{"compound": "Ga2AlSb3Te9", "system": "2D slab", "method": "DFT (PBEsol)", "⟨dNN⟩ [angstrom]": 2.842, "distance between the outermost atomic planes [angstrom]": 6.967, "unit-cell parameter a [angstrom]": 7.082, "Al-site bond length averaged over the 6 nearest neighbours [angstrom]": 2.814}